Calculated properties

PBEsol gives B2 CoAl [Pm-3m, cubic] a density of states within about 0.4 eV of the Fermi level of 0.514 states/eV per atom.

r2SCAN predicts that a neutral Ta vacancy (VTa) (site 2 of 2) in Ta3PbS6 [P6_3/mcm, hexagonal] (simulation box of 40 atoms) has a density of states within about 0.4 eV of the Fermi level of 0.309 states/eV per atom.

r2SCAN gives P substituting for Te (site 2 of 2) in Y3SnTe2 [C2/c] (1 in 12) a density of states within about 0.4 eV of the Fermi level of 0.288 states/eV per atom.

HSE06+D3(BJ) gives Hf3Ta2S3Se7 [P3m1, trigonal] a density of states within about 0.4 eV of the Fermi level of 0.256 states/eV per atom.

r2SCAN gives a neutral Bi vacancy (VBi) in Mg4Bi3 [I-43d, cubic] (simulation box of 28 atoms) a density of states within about 0.4 eV of the Fermi level of 0.281 states/eV per atom.

PBEsol predicts that TiTa2Fe3 [P4/mmm] has a density of states within about 0.4 eV of the Fermi level of 0.800 states/eV per atom, a spin polarisation near the Fermi level of 53.07 % and a largest spin moment on one atom of 1.050 μB.

PBEsol predicts that Ca3Ag4Al7 [P-1, triclinic] has a density of states within about 0.4 eV of the Fermi level of 0.389 states/eV per atom.

PBEsol predicts that a neutral Sc-on-Ir antisite in Sc2IrO6 [P42/mnm] (36-atom cell) (remark: doubtful: the average over energy may be far from the value at the Fermi level itself, and can even change the other way) has a density of states within about 0.4 eV of the Fermi level of 0.503 states/eV per atom.

PBEsol predicts that Si substituting for Sb (SiSb) in Ca3InNSb2 [Immm, orthorhombic] (site fraction 1/10) has a density of states within about 0.4 eV of the Fermi level of 0.275 states/eV per atom.

PBEsol predicts that Ru substituting for Rh in Ca2LaRh [Cmcm] (1 in 6) has a density of states within about 0.4 eV of the Fermi level of 0.743 states/eV per atom.

r2SCAN predicts that Fe2Pd8Ag [C2/m, monoclinic] has a density of states within about 0.4 eV of the Fermi level of 0.652 states/eV per atom, a spin polarisation near the Fermi level of -47.60 %, a shear modulus (Hill average) of 55.59 GPa, a Young's modulus (Hill average) of 150.2 GPa, a largest spin moment on one atom of 3.555 μB and a Poisson's ratio (Hill average) of 0.351.

r2SCAN predicts that Ni substituting for Au (NiAu) (site 2 of 3) in Y2Au4ZnGa3 [C222, orthorhombic] (site fraction 1/12) has a density of states within about 0.4 eV of the Fermi level of 0.459 states/eV per atom.

r²SCAN+D3(BJ) gives a neutral Mo-on-Ti antisite (MoTi) in TiMoSe4 [Cm, monoclinic] (simulation box of 36 atoms) a density of states within about 0.4 eV of the Fermi level of 0.494 states/eV per atom.

AM05 gives Co3CuAl2 [P4mm, tetragonal] a density of states within about 0.4 eV of the Fermi level of 0.858 states/eV per atom, a spin polarisation near the Fermi level of -32.49 % and a largest spin moment on one atom of 1.330 μB.

r2SCAN gives a neutral Rh vacancy in YRhBC [P4/nmm] (32-atom cell) a density of states within about 0.4 eV of the Fermi level of 0.346 states/eV per atom.

r2SCAN gives a neutral Sc interstitial (Sc_i) in ScHfZr6 [Amm2, orthorhombic] (simulation box of 32 atoms) a density of states within about 0.4 eV of the Fermi level of 0.969 states/eV per atom.

r²SCAN+SOC predicts that In substituting for Au in Pt9AuCu2 [P4/mmm] (1 in 4) has a density of states within about 0.4 eV of the Fermi level of 0.834 states/eV per atom.

PBEsol predicts that TaNb5As3P3 [Imm2, orthorhombic] has a density of states within about 0.4 eV of the Fermi level of 0.264 states/eV per atom.

LDA gives NbMo2SiC4 [P3m1] a density of states within about 0.4 eV of the Fermi level of 0.493 states/eV per atom.

HSE06 gives ordered In0.5Ga1.5NAs [Cmm2, orthorhombic] a density of states within about 0.4 eV of the Fermi level of 0.083 states/eV per atom.

AM05 predicts that a neutral Al vacancy (VAl) in BaAlGe [P-6m2, hexagonal] (simulation box of 24 atoms) has a density of states within about 0.4 eV of the Fermi level of 0.556 states/eV per atom.

HSEsol gives a neutral Ge-on-Ni antisite (GeNi) in Ni3Ge [P6_3/mmc, hexagonal] (simulation box of 24 atoms) a density of states within about 0.4 eV of the Fermi level of 0.370 states/eV per atom.

mBEEF predicts that a neutral Ga vacancy in Zr10Ga3Sb3 [P-62m] (32-atom cell) has a density of states within about 0.4 eV of the Fermi level of 0.694 states/eV per atom.

PBEsol predicts that Pb substituting for Ge in Fe6BGe2 [P-62m] (1 in 6) has a density of states within about 0.4 eV of the Fermi level of 0.699 states/eV per atom, a spin polarisation near the Fermi level of -49.24 %, a net spin moment of the cell of 37.77 μB and a largest spin moment on one atom of 2.305 μB.